Formula, Functional, Remark, per-path rate constant for hopping in the lowest-barrier direction at 25 °C [s⁻¹], per-path rate constant for hopping in the lowest-barrier direction at 100 °C [s⁻¹], per-path rate constant for hopping in the lowest-barrier direction at 250 °C [s⁻¹], per-path rate constant for hopping in the lowest-barrier direction at 400 °C [s⁻¹]
single ruthenium adatom on Cu(100) whose surface layer is a quarter Ti, transition-state theory on RPBE with PBEsol's prefactor, "not checked against measurements; the adatom is metastable, as it's lower once it enters or rearranges the surface; the added element's arrangement is assumed", 2e-06, 0.011, 210, 49000